Calculated properties

Ga dangling bond (backed by two As and one O) with Ge in place of the Ga near the interface of Al2O3 on cation-terminated In0.5Ga0.5As(001), 0.3 Å into the In0.5Ga0.5As from interface 2, the lower cation-terminated (001) face of In0.5Ga0.5As against Al2O3; HSE06 (remark: one site in one model; shallow levels aren't counted; the defect moves or rebonds away from this site); preferred charge state in the p-type limit (Fermi level at the In0.5Ga0.5As VBM): 2 e; lowest-energy charge state with the Fermi level at the In0.5Ga0.5As CBM: 0.00 e